Simulation summary

crystal & case & functional & remark & quadrupole coupling C_Q of ⁷¹Ga [MHz] & field-gradient asymmetry η \\
\hline
non-crystalline InGaZnO$_{4}$ formed by cooling at 270 kelvin per picosecond & Ga atom (bonded to 4 O; 3.61 Å from the defect) at an O vacancy (charge +2; the missing O was bonded to 1 In, 1 Ga and 2 Zn; nearest metals Ga at 2.2 Å, In at 2.4 Å, Zn at 2.7 Å, Zn at 2.9 Å and Ga at 3.3 Å) & r2SCAN & such values missed their lab check; a learned potential made the glass & 7.4 & 0.45 \\